DFT results

NiRhCo4 (space group P-6m2) by DFT-LDA => stiffness matrix element C13 151.5 GPa, stiffness matrix element C33 479.5 GPa, stiffness matrix element C44 108.4 GPa, largest atomic spin magnetic moment 1.615 Bohr magnetons, magnetocrystalline anisotropy energy (MAE, easy axis positive) 0.040 meV atom⁻¹, MCA energy density (+ easy axis, − easy plane) 0.601 MJ/m³
Mg2Ga2Sn3 (space group P-1) by DFT (PBEsol) (remark: without LO-TO splitting) => ω_max(Γ) 203 cm-1
AuAg (space group R-3m) by DFT-LDA => near-Fermi-level density of states (DOS, window half-width ≈ 0.2 eV) 0.273 states/eV per atom, mean Fermi velocity ⟨v_F⟩ 13.41 10⁵ m/s
Al3Co4Nb (space group I4/mmm), +2% biaxial strain in the (001) plane, other dimensions held by r2SCAN meta-GGA => magnetization M 0.29 μB per atom
Bi3CoRh4La2 (space group P-4m2) by HSE06 hybrid DFT => volume per atom 21.8 Å^3/atom
Co2Pd3Fe (space group Pmm2) by EAM (force field) => wavenumber of the lowest-lying optical phonon at the Brillouin zone centre (negative if imaginary) 63.86 cm-1
GaAu3Mn (space group P2_1/m), spins ferromagnetic by HSE06 hybrid DFT => magnetization M 0.91 μB per atom
GaTi3C (space group Pm-3m) by PBEsol+DMFT => largest persistent d-electron local moment in the paramagnet 0.133 Bohr magnetons, maximum instantaneous local moment of a d shell 1.598 Bohr magnetons, quasiparticle mass renormalisation 1.201